Calculated properties

Task: estimate the GGA-PBEsol result for Li substituting for Pd (next to 11 Ag and 1 Pd) in Pd3Ag13 (Amm2) (1 in 6).
Answer: D(E) averaged from about 0.4 eV below to about 0.4 eV above E_F 0.266 states/eV per atom

Q: What does r2SCAN+rVV10 give for monoclinic CdZn7S8 (Pm, no. 6)?
A: The calculated widest gap in the density of states around E_F is 2.458 eV and the calculated energy separation between the highest filled and lowest empty states is 2.458 eV.

Task: estimate the r²SCAN result for Cd2Ir2Al3Sn (Cm).
Answer: ΔH_f -0.40 eV/atom

Task: estimate the r²SCAN result for an As_Te center (site 1 of 5) in tetragonal Pb6SnSe2Te5 (I4mm, no. 107) (As doping level: 10%).
Answer: a-axis length 4.515 Å, unit cell dimension c 44.76 Å, average distance from the impurity site to the 6 nearest atoms 3.117 Å and relative change in volume per atom -2.327 %

Task: estimate the r2SCAN+D4 result for an isolated sheet of monoclinic In2TeSe (Cm, no. 8) (number of layers: 4).
Answer: cleaving energy 0.31 J/m²

Task: estimate the HSE06 result for the hexagonal Cu11Al (10-10) surface (P-62m, no. 189) (11.4 Å thick).
Answer: workfunction 4.29 eV

Q: What does GGA-PBEsol give for Ni2Sn (P63/mmc)?
A: The D(E) averaged from about 0.2 eV below to about 0.2 eV above E_F is 0.617 states/eV per atom, the G_VRH is 42.68 GPa, the isotropic Young's modulus in the Voigt–Reuss–Hill (VRH) scheme is 118.2 GPa, the elastic stiffness constant C11 is 256.6 GPa, the elastic stiffness constant C12 is 194.0 GPa and the elastic stiffness constant C13 is 80.80 GPa.

Q: What does mTASK give for a V_Sb⁰ center (site 2 of 7) in rhombohedral GaAl6Sb7 (R3m, no. 160) (cell size N_atoms = 42)?
A: The total spin moment per cell is 1 μ_B and the largest single-site spin moment (m_max) is 0.115 μ_B.